At the r²SCAN level, the (10-10) surface of 2H-AuAlO2 (P6_3/mmc) (outermost layer AuO2, subsurface 2 Al) shows a filled surface states above valence top of 0.39 eV and a tensile surface stress averaged over directions of 2.7 N/m.

At the r²SCAN+rVV10 level, the (100) surface of Ba3P4 (Fdd2) (ending in P over P and Ba) shows a filled surface states above valence top of 0.23 eV and a tensile surface stress averaged over directions of -0.6 N/m.

According to r²SCAN, the (010) surface of thortveitite-type Mg2As2O7 (outermost layer Mg, subsurface 2 O) has a filled surface states above valence top of 0.39 eV and a tensile surface stress averaged over directions of 0.6 N/m.

At the r²SCAN level, the (010) surface of Al2HfO5 (Cmcm) (ending in 2 O over 2 Al) shows a filled surface states above valence top of 0.56 eV, an empty surface states below conduction bottom of 0.52 eV and a tensile surface stress averaged over directions of 2.0 N/m.

At the r²SCAN level, the (100) surface of K2Be(SeO4)2·2H2O (P21/c) (ending in O over O and H) shows a filled surface states above valence top of 0.56 eV and a tensile surface stress averaged over directions of 0.2 N/m.

According to r²SCAN, the (001) surface of K4ThMo4O16 (I4_1/a) (outermost layer 2 O, subsurface 2 O and 4 O) has a filled surface states above valence top of 0.34 eV and a tensile surface stress averaged over directions of 0.0 N/m.

According to r²SCAN, the (001) surface of Al2Ge2O7 (P2_1/c) (outermost layer half a plane of O, subsurface O) has a filled surface states above valence top of 0.94 eV and a tensile surface stress averaged over directions of 1.6 N/m.

According to r²SCAN, the (21-30) surface of Mg3ReH7 (P63/mmc) (ending in half a plane of H over 2 H (out of Mg2H3), Mg2H (out of Mg2H3), half a plane of H and Mg2Re2) has a filled surface states above valence top of 0.49 eV and a tensile surface stress averaged over directions of 0.4 N/m.

At the r²SCAN+rVV10 level, the (100) surface of K2MoOCl5 (Pnma) (outermost layer half a plane of O2Cl2, subsurface Mo, 2 Cl, 2 K, Cl, 2 Cl, Cl, 2 K, 2 Cl, Mo and O2Cl2) shows a filled surface states above valence top of 0.22 eV and a tensile surface stress averaged over directions of 0.0 N/m.

At the r²SCAN level, the (010) surface of SrCaSn2O6 (Pmn21) (ending in 2 O over SrO) shows a filled surface states above valence top of 0.49 eV, an empty surface states below conduction bottom of 0.31 eV and a tensile surface stress averaged over directions of 1.1 N/m.

According to r²SCAN, the (010) surface of PbTi2O6 (C2/m) (outermost layer PbTi2O6, subsurface PbTi2O6) has a filled surface states above valence top of 0.15 eV, an empty surface states below conduction bottom of 0.41 eV and a tensile surface stress averaged over directions of 1.7 N/m.

According to r²SCAN, the (110) surface of Ba2TmNbO6 (Fm-3m) (outermost layer 2 O, subsurface Ba2TmNbO2) (remark: 4f levels left out) has a filled surface states above valence top of 0.43 eV and a tensile surface stress averaged over directions of -0.1 N/m.

According to r²SCAN+U, the (001) surface of CaFe2O4 (Pnma) (outermost layer O, subsurface O and Ca) has a filled surface states above valence top of 0.83 eV, an empty surface states below conduction bottom of 0.29 eV and a tensile surface stress averaged over directions of 1.0 N/m.

According to r²SCAN, the (311) surface of Nd2HgO4 (C2/m) (outermost layer 0.5 O (out of NdO), subsurface half a plane of Hg, O, NdO0.5 (out of NdO) and NdO) (remark: 4f levels left out) has a filled surface states above valence top of 0.40 eV and a tensile surface stress averaged over directions of 0.8 N/m.

At the r²SCAN level, the (001) surface of La2HfO5 (Pnma) (outermost layer O, subsurface La) shows a filled surface states above valence top of 0.56 eV, an empty surface states below conduction bottom of 0.36 eV and a tensile surface stress averaged over directions of 1.5 N/m.

According to r²SCAN, the (10-1) surface of LaAl3O6 (C2/c) (outermost layer Al, subsurface 2 O) has a filled surface states above valence top of 0.23 eV and a tensile surface stress averaged over directions of 1.7 N/m.

At the r²SCAN level, the (001) surface of Lu2WO6 (P2/c) (outermost layer half a plane of Lu, subsurface 2 O) shows a filled surface states above valence top of 0.40 eV and a tensile surface stress averaged over directions of 1.3 N/m.

According to r²SCAN+U, the (11-20) surface of Sr3NiPtO6 (R-3c) (outermost layer 2 Sr, subsurface 2 O) has a filled surface states above valence top of 0.13 eV, an empty surface states below conduction bottom of 0.46 eV and a tensile surface stress averaged over directions of 1.4 N/m.

At the r²SCAN+U level, the (110) surface of Ba3CoRu2O9 (Cmcm) (ending in half a plane of Ba2Co2 over O) shows a filled surface states above valence top of 0.20 eV and a tensile surface stress averaged over directions of 0.1 N/m.

According to r²SCAN, the (100) surface of YBiF6 (Fm-3m) (ending in F over YBiF4) has a filled surface states above valence top of 0.13 eV, an empty surface states below conduction bottom of 0.56 eV and a tensile surface stress averaged over directions of 0.9 N/m.

According to r²SCAN+rVV10, the (110) surface of Sr3LaP3 (P2_13) (outermost layer P, subsurface SrLaP2) has a filled surface states above valence top of 0.36 eV, an empty surface states below conduction bottom of 0.60 eV and a tensile surface stress averaged over directions of -0.6 N/m.

According to r²SCAN+U, the (001) surface of SrFe2(P2O7)2 (P-1) (outermost layer half a plane of SrFe, subsurface O) has a filled surface states above valence top of 0.60 eV, an empty surface states below conduction bottom of 0.39 eV and a tensile surface stress averaged over directions of 0.7 N/m.

At the r²SCAN level, the (102) surface of layered perovskite NaLaTiO4 (outermost layer Na, subsurface O) shows a filled surface states above valence top of 0.27 eV, an empty surface states below conduction bottom of 0.24 eV and a tensile surface stress averaged over directions of 1.3 N/m.

At the r²SCAN level, the (10-10) surface of hexagonal YGaO3 (P6_3cm) (outermost layer O, subsurface YGaO, O and YGaO3) shows a filled surface states above valence top of 0.27 eV and a tensile surface stress averaged over directions of 1.0 N/m.